Calculated properties

We ran an optimally tuned hybrid with spin-orbit coupling on orthorhombic Y2TiO5 (Pnma, No. 62) and found that its calculated band gap is 6.05 eV.

When NiZr(BO3)2 (R-3, No. 148) is calculated with r2SCAN+U, the calculated smallest direct gap is 4.02 eV.

When AgTe2 (Pa-3) is calculated with HSE06, the calculated band gap is 0.00 eV.

We ran a hydrogen-like model (on r2SCAN's band mass) on the Bi_Be defect in Be2Ge2As3P (C2, No. 5) (remark: a hydrogen-like estimate) and found that its HSE06 donor ionization energy is 0.04 eV.

We ran r2SCAN+rVV10 on the (101) face of In4Sb2Se9 (P2_1/m, No. 11) and found that its surface energy γ is 0.26 J m⁻².

We ran r2SCAN+rVV10 on Li2In2GeSe6 (Cc, No. 9) and found that its K0 is 27 GPa.

We ran HSE06 on KCuTe (potassium copper telluride) (P6_3/mmc, No. 194) and found that its calculated smallest direct gap is 1.75 eV and its calculated SOC-corrected band gap is 1.56 eV.

When 1T-HfS2 (P-3m1) (orbitals: Hf S) is calculated with r2SCAN+D3, the calculated band gap of the free-standing monolayer is 1.65 eV.

We ran r2SCAN+rVV10 on the (10-14) surface of ScSn6Te8 (R-3) (remark: perhaps lowered by a distortion) and found that its surface energy γ is 0.25 J m⁻².

When Ru2TaIn (P4/mmm) is calculated with r2SCAN, the shear modulus μ is 103 GPa and the elastic modulus is 267 GPa.

When Te2O3F2 (P-1) is calculated with r2SCAN+rVV10, the net spin moment is 0.00 μ_B/atom.

When BaP3 (barium phosphide) (C2/m, No. 12) is calculated with r2SCAN, the Eb (hydrogenic donor) is 39.2 meV, the donor Bohr radius is 12.9 angstrom and the static relative permittivity εr screening a point charge is 14.3.

When La6MoO12 (R-3) is calculated with r2SCAN+U, the calculated band gap is 2.85 eV.

When VSe2Br2 (P-1) is calculated with r2SCAN+rVV10, the net spin moment is 0.00 μ_B/atom.

We ran r2SCAN on the (211) face of Th3P4-type La3Se4 and found that its surface energy γ is 0.62 J m⁻².

When the (211) face of TiSb2 (titanium antimonide) (I4/mcm, No. 140) is calculated with r2SCAN, the surface energy γ is 0.95 J m⁻².